[LDA] PtTe2 in P-3m1: density of states within about 0.4 eV of the Fermi energy = 0.408 states/eV per atom
[HSE06] In₅Hf₃ in Cmmm: density of states within about 0.4 eV of the Fermi energy = 0.426 states/eV per atom
[PBEsol] Ag3Cu2Al5 in Cm, neutral Ag-on-Al antisite (next to 5 Ag, 6 Al and 1 Cu), 30-atom cell: density of states within about 0.4 eV of the Fermi energy = 0.245 states/eV per atom
[r2SCAN] Fe₂MnC in P2₁/c: density of states within about 0.4 eV of the Fermi energy = 0.778 states/eV per atom, spin polarisation in the vicinity of the Fermi level = -10.90 %, largest local spin magnetic moment μ_spin = 2.246 μB
[AM05] W2B in I4/mcm, Ir substituting for W, 1 in 16: density of states within about 0.4 eV of the Fermi energy = 0.504 states/eV per atom
[HSE06] Zn₇Pt₄Ba₃ in P1̄, point defect Zn_Pt[0] (7-fold site), supercell of 28 atoms: density of states within about 0.4 eV of the Fermi energy = 0.371 states/eV per atom
[PBEsol] FeHf₆Ge₂ in P31m, point defect Hfᵢ[0], supercell of 27 atoms: density of states within about 0.4 eV of the Fermi energy = 0.851 states/eV per atom
[WC] RuTi₂Si₂ in P4/mbm: density of states within about 0.4 eV of the Fermi energy = 0.675 states/eV per atom
[r2SCAN+SOC] AuTi₁₀Sb₅ in C2, point defect V_Sb[0] (next to 10 Ti), supercell of 32 atoms: density of states within about 0.4 eV of the Fermi energy = 0.938 states/eV per atom
[TM] LaYbO3 in Pnma, neutral Li interstitial, 40-atom cell: density of states within about 0.4 eV of the Fermi energy = 0.455 states/eV per atom
[r2SCAN] AlFeCo₂ in Fm3̄m, point defect Sn_Fe, substitution level 1/8: density of states within about 0.4 eV of the Fermi energy = 0.381 states/eV per atom, spin polarisation in the vicinity of the Fermi level = 4.57 %, total spin moment per cell = 36.12 μB, largest local spin magnetic moment μ_spin = 2.976 μB
[r2SCAN] ordered Zr₀.₇₅Ti₀.₂₅Te₃ in Cm: density of states within about 0.4 eV of the Fermi energy = 0.283 states/eV per atom
[r2SCAN+rVV10] CrIr7 in Fm-3m: density of states within about 0.4 eV of the Fermi energy = 0.783 states/eV per atom, spin polarisation in the vicinity of the Fermi level = 16.01 %, largest local spin magnetic moment μ_spin = 2.698 μB
[rev-vdW-DF2] Ta₄ZrC₃ in P6₃/mmc: density of states within about 0.4 eV of the Fermi energy = 0.507 states/eV per atom
[r2SCAN] Sn₂Ni₄Ca in I4/mcm: density of states within about 0.4 eV of the Fermi energy = 0.650 states/eV per atom
[vdW-DF-C09] B11 AuTi, point defect Fe_Ti, substitution level 1/16: density of states within about 0.4 eV of the Fermi energy = 0.684 states/eV per atom, spin polarisation in the vicinity of the Fermi level = 4.96 %, total spin moment per cell = 2.883 μB, largest local spin magnetic moment μ_spin = 2.670 μB
[GFN1-xTB (tight binding)] Ti₅TaO₁₂ in C2/m, point defect V_Ti[0] (site 3 of 3), supercell of 36 atoms: density of states within about 0.4 eV of the Fermi energy = 0.811 states/eV per atom
[PBEsol] Zr2Ta2MoC5 in C2/m, neutral C vacancy (next to 3 Mo and 3 Zr), 30-atom cell: density of states within about 0.4 eV of the Fermi energy = 0.330 states/eV per atom
[PBEsol] ZnRuCa in C2/m, point defect Sr_Ca, substitution level 1/12: density of states within about 0.4 eV of the Fermi energy = 0.619 states/eV per atom
[PBEsol] Al₆Ag₅InTi₄ in Fmmm: density of states within about 0.4 eV of the Fermi energy = 0.588 states/eV per atom, ΔH_mix relative to Ti₂Ag₃Al₃ (Pmmm) and Ti₂In₃Al₃ (Pmmm) = -47.4 meV per atom
[N12] HfZrTa4Mo2C6 in Pm: density of states within about 0.4 eV of the Fermi energy = 0.332 states/eV per atom
[r2SCAN] IrPb in Cmcm: density of states within about 0.4 eV of the Fermi energy = 0.544 states/eV per atom
[HSE06] TiTe in Pnma, point defect Cl_Te, substitution level 1/16: density of states within about 0.4 eV of the Fermi energy = 0.414 states/eV per atom
[rev-vdW-DF2] Hf₄BC₃ in Pm3̄m: density of states within about 0.4 eV of the Fermi energy = 0.259 states/eV per atom